Calculated properties

Cd2Mg5S4Se3 [R3m] by r2SCAN -> harmonic average of the effective mass of holes over crystal directions 0.522 m₀